r2SCAN on HSE06 geometries predicts that the H(i) defect in GaAs (charge 0, spin 1/2, about C3v symmetry, nucleus: As with 4 Ga at 2.43 to 2.46 Å, 3.63 Å from the atom with the most spin, mean of 3 alike) (remark: this charge is never the stable one; the isotropic part lacks core polarization; in a test radical the isotropic part was over 25% off the all-electron value) has an isotropic part of the ⁷⁵As hyperfine interaction of 55.9 MHz and a ⁷⁵As anisotropic HFCC (A∥ − A_iso)/2 of -1.18 MHz.